HSE06 run on TiVO4 (space group Imm2) finished: calculated bandgap = 1.1 eV
AM05 run on SrMg2H6 (space group P-31m), Ca substitutional on Mg (Ca_Mg), on 1 of 6 sublattice sites (remark: doubtful: it includes the strain energy of another functional's geometry) finished: ΔE_sub = -0.5 eV
PBEsol run on TiCoAs (space group Pnma), Nb substitutional on Ti (Nb_Ti), on 1 of 8 sublattice sites finished: ΔE_sub = 0.8 eV
MACE-MPA-0+D3(BJ) (machine-learned potential) run on Hf3Zr2S2Se8 (space group Cm) finished: GH = 26.24 GPa, isotropic Young's modulus in the Voigt–Reuss–Hill (VRH) scheme = 63.07 GPa, νH = 0.202
HSE06 run on Ru3Ir2Ni (11-20) (space group P3m1), slab thickness = 5.4 Å finished: D(E) averaged from about 0.2 eV below to about 0.2 eV above EF = 0.978 states/eV per atom
r²SCAN run on CdHfTiO5 (space group Cmc21) finished: ρ = 6.492 g cm⁻³, average distance from each atom to its closest neighbor = 1.976 Å, lattice constant a = 3.845 Å, unit cell dimension b = 10.38 Å, lattice constant c = 10.73 Å, average distance d_avg from Cd to the 6 nearest atoms = 2.307 Å
r²SCAN+rVV10 run on Cr4Rh4Ni5 (space group I4/m), (110) surface, 19.4 Å film finished: calculated bandgap = 0.0 eV
LDA run on In4Al4PAs7 (space group R3m), neutral In vacancy (site 1 of 4), 48-atom cell (remark: doubtful) finished: total spin magnetic moment of the cell = 0.992 μB